Simulation summary

Crystal  Space group  Functional  Mean electron mass [electron masses]
B₃NP₂  No. 44  v2-sregTM  0.37